At the rev-vdW-DF2 level, the SiClF2* → SiClF* + F* step on the Si-terminated PtSi(011) slab (axes b < a < c) (remark: this method missed its lab check) shows a forward activation barrier from the adsorbed reactant of 0.62 eV.

According to optB88-vdW//rev-vdW-DF2, Al(Me-amd)I2* → AlI2* + Me-amd* on Al/Ir-terminated IrAl(110) (Me-amd: N,N'-dimethylacetamidinate) (remark: the same calculation in rev-vdW-DF2 missed its lab check; an adsorbate has partly split; the top lies below the separated reactants or products) has a forward activation barrier from the adsorbed reactant of 0.28 eV.

According to optB88-vdW//rev-vdW-DF2, the reaction CHCHO* → C2H2* + O* on Pt(111) (remark: the same calculation in rev-vdW-DF2 missed its lab check) has a forward activation barrier from the adsorbed reactant of 1.76 eV.

At the optB88-vdW//rev-vdW-DF2 level, MoO2(NH2)Br2* → MoO2(NH2)Br* + Br* on the Mo/N-terminated β-Mo2N(001) surface (remark: the same calculation in rev-vdW-DF2 missed its lab check) shows a forward activation barrier from the adsorbed reactant of 0.07 eV.

At the RPBE//rev-vdW-DF2 level, the reaction CH3N(CH2)CH3* → CH3N(CH2)CH2* + H* on Al/Rh-terminated RhAl(110) shows a forward activation barrier from the adsorbed reactant of 0.89 eV.

According to r²SCAN+rVV10//rev-vdW-DF2, *RhHCl2 → *RhCl2 + *H over Rh(111) (remark: the same calculation in rev-vdW-DF2 missed its lab check; the slab's lower magnetic state isn't used) has a forward activation barrier from the adsorbed reactant of 0.02 eV.

According to rev-vdW-DF2, CH* → C* + H* on Mo(321) (remark: this method missed its lab check) has a forward activation barrier from the adsorbed reactant of 0.76 eV.

According to rev-vdW-DF2, *SiF4 → *SiF3 + *F over Ru(0001) (remark: this method missed its lab check; DFT didn't follow the whole path) has a forward activation barrier from the adsorbed reactant of 0.63 eV and an energy of the activated complex relative to the reactant in the gas phase of 0.42 eV.

At the r²SCAN+rVV10//rev-vdW-DF2 level, the surface reaction CH3O_ads → CH3_ads + O_ads on NiSi(111), Ni/Si termination (remark: the same calculation in rev-vdW-DF2 missed its lab check) shows a forward activation barrier from the adsorbed reactant of 1.56 eV.

According to RPBE//rev-vdW-DF2, *CHC(CH)N → *CHCCH + *N on CoSi2(111) (Si-terminated) (remark: the surface itself rearranges; a much lower path may exist) has a forward activation barrier from the adsorbed reactant of 1.82 eV.

According to rev-vdW-DF2, the reaction W(CH2)* → W* + CH2* on Si-terminated tetragonal WSi2(112) (remark: this method missed its lab check) has a forward activation barrier from the adsorbed reactant of 1.32 eV.

At the r²SCAN+rVV10//rev-vdW-DF2 level, the dissociation of N2H4* into NH2NH* and H* on N-terminated ε-TaN(10-11) (remark: the same calculation in rev-vdW-DF2 missed its lab check) shows a forward activation barrier from the adsorbed reactant of 0.54 eV and an energy of the activated complex relative to the reactant in the gas phase of -1.70 eV.

At the r²SCAN+rVV10//rev-vdW-DF2 level, the reaction Ni(CH2CHCH2)(Cp)* → Ni(CH2CHCH)(Cp)* + H* on Al/Ni-terminated NiAl(110) (remark: the same calculation in rev-vdW-DF2 missed its lab check) shows a forward activation barrier from the adsorbed reactant of 0.89 eV and an energy of the activated complex relative to the reactant in the gas phase of 0.23 eV.

According to rev-vdW-DF2, the dissociation of SiH2Br* into SiH2* and Br* on Si-terminated hexagonal MoSi2(10-11) (remark: this method missed its lab check) has a forward activation barrier from the adsorbed reactant of 0.03 eV.

According to r²SCAN+rVV10//rev-vdW-DF2, the reaction CH2NH2* → CH2NH* + H* on Si-terminated C54-TiSi2(111) (remark: the same calculation in rev-vdW-DF2 missed its lab check) has a forward activation barrier from the adsorbed reactant of 1.03 eV.

According to RPBE//rev-vdW-DF2, AlH(acac)(ads) → AlH(ads) + acac(ads) on Ni(111) (acac: acetylacetonate) (remark: only an estimate, as no saddle converged; further bonds break past the saddle) has a forward activation barrier from the adsorbed reactant of 3.20 eV.